First-principles data

DFT (PBEsol) predicts that a substitutional vanadium impurity at the Ti site in monoclinic titanium monoaluminide (TiAl) [C2/m] (1 in 18) has a density of states within about 0.4 eV of the Fermi level of 0.682 states/eV per atom.

DFT (PBEsol) gives the point defect W_Nb in rhombohedral TaNbCN [R3m] (1 in 7) a density of states within about 0.4 eV of the Fermi level of 0.300 states/eV per atom.

r2SCAN meta-GGA predicts that the point defect Ga_Ge (next to 2 Ge and 2 Si) in monoclinic Ge₂Si₄C [Cm] (25% Ga) has a density of states within about 0.4 eV of the Fermi level of 0.104 states/eV per atom.

revPBE gives Cd substituting for Bi in Cu2BiSb [P-6m2] (under -2% of biaxial strain in the (0001) plane, 25% Cd) a density of states within about 0.4 eV of the Fermi level of 0.356 states/eV per atom.